rhombohedral FeVN₂ in No. 166
functional: MACE-MPA-0 (machine-learned potential)
remark: doubtful: it relaxed to a cell whose proportions differ from the given one's by over 8%
C44: 67.43 GPa
Voigt-Reuss-Hill Poisson ratio ν_VRH: 0.418
polycrystalline longitudinal sound velocity: 7.071 km s⁻¹
v_t (polycrystal): 2.657 km s⁻¹
Debye temperature (elastic): 440.8 K

tetragonal Sr₂TiPbO₆ in No. 123
functional: SevenNet-0 (machine-learned potential)
C44: 63.65 GPa

tetragonal Sc₂O₂Se in No. 139
functional: SevenNet-0 (machine-learned potential)
C44: 1.33 GPa

rhombohedral ordered ZnS₀.₆Te₀.₄ in No. 160
functional: PET-MAD-S 1.6 (machine-learned potential)
C44: 26.31 GPa

rhombohedral PdNiSi₄ in No. 166
functional: MACE-MPA-0 (machine-learned potential)
remark: doubtful: it relaxed to a cell whose proportions differ from the given one's by over 8%
C44: 40.18 GPa
Voigt-Reuss-Hill Poisson ratio ν_VRH: 0.401
polycrystalline longitudinal sound velocity: 6.061 km s⁻¹
v_t (polycrystal): 2.469 km s⁻¹
Debye temperature (elastic): 338.0 K

trigonal SnTiS₄ in No. 156
functional: PET-MAD-S 1.6+D3(BJ) (machine-learned potential)
C44: 8.58 GPa
Voigt-Reuss-Hill Poisson ratio ν_VRH: 0.258

Al4In7GaN12 in P3m1
functional: PET-OMat-S (machine-learned potential)
C44: 59.17 GPa
Voigt-Reuss-Hill Poisson ratio ν_VRH: 0.285
H_V (empirical estimate): 10.60 GPa
polycrystalline longitudinal sound velocity: 6.370 km s⁻¹
v_t (polycrystal): 3.491 km s⁻¹
Debye temperature (elastic): 483.0 K

8H-SiC, initial structure: P63mc
functional: PET-MAD-S 1.6 (machine-learned potential)
C44: 149.2 GPa
Voigt-Reuss-Hill Poisson ratio ν_VRH: 0.172
H_V (empirical estimate): 25.97 GPa
polycrystalline longitudinal sound velocity: 11.62 km s⁻¹
v_t (polycrystal): 7.312 km s⁻¹
Debye temperature (elastic): 1100 K
experiment: SiC (3C, F-43m): Debye temperature 1200 K (quoted as acoustic-phonon Debye temperature, approximate); SiC (alpha, P63mc): Knoop hardness 2480 kgf/mm² (abrasive grade, about 98% SiC); SiC (phase not stated): Poisson's ratio 0.19 (ceramic, sintered), longitudinal speed of sound 12.5 km/s (macroscopically isotropic), transverse speed of sound 7220 m/s (ceramic, sintered plate, average of nine points, ultrasonic pulse-echo)

In4P3As in I-42m
functional: PET-OMAD-S (machine-learned potential)
C44: 40.82 GPa
Voigt-Reuss-Hill Poisson ratio ν_VRH: 0.290
H_V (empirical estimate): 4.551 GPa
polycrystalline longitudinal sound velocity: 4.522 km s⁻¹
v_t (polycrystal): 2.458 km s⁻¹
Debye temperature (elastic): 275.2 K

hexagonal Mg₂LaTe₃F in No. 187
functional: PET-MAD-S 1.6 (machine-learned potential)
C44: 25.53 GPa

YInN2 in R-3m
functional: PET-MAD-S 1.6 (machine-learned potential)
C44: 67.78 GPa
Voigt-Reuss-Hill Poisson ratio ν_VRH: 0.301
polycrystalline longitudinal sound velocity: 6.476 km s⁻¹
v_t (polycrystal): 3.453 km s⁻¹
Debye temperature (elastic): 482.4 K

tetragonal Sr₂PbHf₃O₉ in No. 123
functional: MACE-MPA-0 (machine-learned potential)
C44: 77.70 GPa
Voigt-Reuss-Hill Poisson ratio ν_VRH: 0.265
polycrystalline longitudinal sound velocity: 5.937 km s⁻¹
v_t (polycrystal): 3.358 km s⁻¹
Debye temperature (elastic): 458.6 K

2H-WSSe
functional: MACE-MPA-0+D3(BJ) (machine-learned potential)
C44: 19.40 GPa
Voigt-Reuss-Hill Poisson ratio ν_VRH: 0.212

trigonal Ga₃PAsSb in No. 156
functional: PET-OMat-S (machine-learned potential)
C44: 31.09 GPa
Voigt-Reuss-Hill Poisson ratio ν_VRH: 0.245
H_V (empirical estimate): 5.103 GPa
polycrystalline longitudinal sound velocity: 4.532 km s⁻¹
v_t (polycrystal): 2.634 km s⁻¹
Debye temperature (elastic): 298.3 K

AuScSe2 in P3m1
functional: SevenNet-0 (machine-learned potential)
remark: doubtful: it relaxed to a cell whose proportions differ from the given one's by over 8%
C44: 1.71 GPa
Voigt-Reuss-Hill Poisson ratio ν_VRH: 0.361

Ti2IrCu in P4/mmm
functional: MACE-MPA-0 (machine-learned potential)
C44: 75.37 GPa
Voigt-Reuss-Hill Poisson ratio ν_VRH: 0.409